mBEEF gives P substituting for Se (next to 3 Ca and 3 La) in Ca2LaSe3 (P-3m1) (1 in 12) (remark: doubtful: it includes the strain energy of another functional's geometry) a substitutional energy of 0.46 eV.
N12 predicts that In replacing Ir in trigonal Zn$_3$AuRhIrZr$_3$ (#143) (substitution level 1/6) (remark: doubtful: it includes the strain energy of another functional's geometry) has a substitutional energy of 1.47 eV.
r2SCAN+SOC predicts that Y replacing La (13-fold site) in trigonal CoLa$_6$Te$_2$ (#157) (substitution level 1/18) (remark: doubtful: it includes the strain energy of another functional's geometry) has a substitutional energy of 0.36 eV.
PET-OMAD-S (machine-learned potential) predicts that Nb replacing Hf (5-fold site) in monoclinic Hf$_3$S$_4$Te$_2$ (#12) (substitution level 1/9) (remark: doubtful: it includes the strain energy of another functional's geometry) has a substitutional energy of 1.96 eV.
mBEEF gives Mg replacing Au in cubic NbAu$_3$Te$_4$ (#215) (substitution level 1/12) a substitutional energy of 0.18 eV.
DFT (PBEsol) gives Zn substituting for Au in Ni2AuSn4 (R-3m) (1 in 4) (remark: doubtful) a substitutional energy of 0.44 eV.
DFT-LDA gives Se replacing O (site 3 of 4) in hexagonal GaYO$_3$ (#185) (substitution level 1/18) (remark: doubtful: it includes the strain energy of another functional's geometry) a substitutional energy of 5.01 eV.
DFT (r2SCAN) gives Si replacing Al in tetragonal Al$_2$ZrSc$_9$ (#123) (substitution level 1/4) a substitutional energy of -0.29 eV.
DFT (r2SCAN) predicts that Ce replacing Mo in orthorhombic MoP$_2$ (#36) (substitution level 1/12) has a substitutional energy of 1.53 eV.
OFR2 gives Sc replacing Ti in rhombohedral Al$_8$TiHf$_3$ (#160) (substitution level 1/4) (remark: doubtful: it includes the strain energy of another functional's geometry) a substitutional energy of -0.40 eV.
hybrid DFT (HSE06) predicts that Pb substituting for Y (site 1 of 2) in cubic Y2O3 (Ia-3) (1 in 16) has a substitutional energy of 7.99 eV.
hybrid DFT (HSE06) gives Co substituting for Fe (site 3 of 5) in Fe10O11 (P-1) (1 in 20) (remark: not the ground state; doubtful: it includes the strain energy of another functional's geometry) a substitutional energy of 0.07 eV.
DFT-LDA predicts that I substituting for Te in Cd2Zn2S3Te (R3m) (1 in 4) (remark: doubtful: it includes the strain energy of another functional's geometry) has a substitutional energy of 0.08 eV.
PET-MAD-S 1.6 (machine-learned potential) gives In replacing Ga (next to 4 Sb) in triclinic Al$_2$Ga$_4$AsSb$_5$ (#1) (substitution level 1/12) a substitutional energy of 0.15 eV.
r2SCAN+rVV10+SOC gives Ca replacing K (site 1 of 2) in rhombohedral NbTa$_3$K$_4$O$_{12}$ (#166) (substitution level 1/8) a substitutional energy of -1.64 eV.
r2SCAN+SOC gives Te replacing Sb (next to 3 Al and 1 Ga) in triclinic AlGa$_6$As$_5$Sb$_2$ (#1) (substitution level 1/6) (remark: doubtful: it includes the strain energy of another functional's geometry) a substitutional energy of 0.16 eV.
DFT (PBEsol) gives Pb substituting for Ag in AgH3NBr (P21/m) (1 in 8) a substitutional energy of 0.46 eV.
DFT (r2SCAN) predicts that Al replacing C in rhombohedral CdCN$_2$ (#166) (substitution level 1/16) has a substitutional energy of 2.74 eV.
MACE-MPA-0 (machine-learned potential) predicts that Co substituting for Pt in PtNi3GeSi3 (R3) (1 in 4) has a substitutional energy of -0.31 eV.
GAM predicts that Ga replacing Al (8-fold site) in trigonal Al$_3$AgCo (#156) (substitution level 1/18) has a substitutional energy of -0.50 eV.
DFT-LDA predicts that Y replacing Ti (15-fold site) in hexagonal Sn$_3$Ti$_5$ (#193) (substitution level 1/20) (remark: doubtful: it includes the strain energy of another functional's geometry) has a substitutional energy of -0.45 eV.
hybrid DFT (HSE06) predicts that Hf substituting for Sc in ScGaAl (P-6m2) (1 in 12) (remark: doubtful) has a substitutional energy of 0.52 eV.
DFT (PBEsol) predicts that Co replacing Rh in rhombohedral Al$_4$RhYGe$_2$ (#166) (substitution level 1/4) has a substitutional energy of 1.06 eV.
SOGGA11 predicts that Sb replacing S in tetragonal Be$_2$SSe (#122) (substitution level 1/8) has a substitutional energy of 3.62 eV.